First-principles data

LDA gives Mg2PbZnS4 (Pm) (remark: doubtful) a hole effective mass (harmonic mean over directions) of 0.552 m₀.
r²SCAN gives BiGaSO6 (P312) a hole effective mass (harmonic mean over directions) of 0.615 m₀, a G_H of 76.48 GPa, a Young's modulus E in the Hill approximation of 199.9 GPa, an elastic modulus C11 of 322.4 GPa, an elastic modulus C12 of 155.5 GPa and an elastic modulus C13 of 100.3 GPa.
PBEsol+SOC predicts that CrFe2Ru (I4/mmm) (remark: doubtful) has a N(E) within ~0.2 eV of E_F of 1.088 states/eV per atom, a largest local spin magnetic moment μ_spin of 1.083 Bohr magnetons and a maximum absolute local orbital moment of 0.032 Bohr magnetons.
r²SCAN+D3(BJ) gives TaOBr2I (C2/m) (remark: doubtful) an electron band mass of 2.77 m₀.
MACE-MPA-0 (machine-learned potential) predicts that Cd2ZnSe2Te (P3m1) has an elastic modulus C44 of 14.05 GPa, a Poisson's ratio (Voigt–Reuss–Hill average) of 0.330, a polycrystalline longitudinal sound velocity of 3.464 km s⁻¹, a polycrystalline shear wave velocity of 1.744 km s⁻¹ and a Debye temperature derived from elastic moduli of 187.4 K.
PBEsol gives Lu2Mn2O7 (Fd-3m) (at 4 GPa) a volume of 10.4 Å3/atom.
PBEsol gives HfSiC2 (P3m1) (remark: doubtful) an electron band mass of 0.73 m₀.
MACE-MPA-0 (machine-learned potential) predicts that NbPd3Pt5 (Imm2) has a G_H of 77.19 GPa, a Young's modulus E in the Hill approximation of 208.3 GPa, a Poisson's ratio (Voigt–Reuss–Hill average) of 0.349, a polycrystalline longitudinal sound velocity of 4.518 km s⁻¹, a polycrystalline shear wave velocity of 2.173 km s⁻¹ and a Debye temperature derived from elastic moduli of 290.7 K.
HSE06 predicts that Ca3Ni7SiGe (R-3m) (R-3m site ordering, fraction of unlike pairs = 0%) (remark: doubtful: it includes the strain energy of another functional's geometry) has a relative energy E_rel (reference: R3m ordering) of -3.518 meV/atom.
HSE06 gives HfZr4Se5Te5 (P3m1) (ε_[1-100] = +3%, uniaxial) a calculated E_g of 0.00 eV.
PET-OMat-S (machine-learned potential) gives Pd6AlPb (Amm2) an E_form of -0.44 eV/atom.
PBEsol+DMFT predicts that Mn2Pd3Ni (C2/m) (ε_[010] = -0.8%, uniaxial) has a largest local d moment surviving at long times in the paramagnet of 4.007 Bohr magnetons and a maximum instantaneous local moment of a d shell of 4.091 Bohr magnetons.
r²SCAN predicts that Fe4IrAl5 (P4/mmm) (remark: doubtful: it includes the strain energy of another functional's geometry) has an E_form of -0.30 eV/atom.
LDA predicts that bromine pentafluoride (BrF5) (Cmc2_1) (remark: doubtful) has a hole effective mass (harmonic mean over directions) of 2.375 m₀.
MACE-MPA-0 (machine-learned potential) predicts that IrNi7 (Fm-3m) (+1.5% uniaxial strain along [001]) has a volume of 11.5 Å3/atom.
PBEsol predicts that Pd7Al (I4/mmm) has a N(E) within ~0.2 eV of E_F of 1.121 states/eV per atom.